First-principles data

| formula | symmetry | theory | remark | maximum zone-center phonon frequency (no LO-TO splitting) [cm-1] |
|---|---|---|---|---|
| Ge₃C | P6₃mc | PET-OMat-S (machine-learned potential) | without LO-TO splitting | 594 |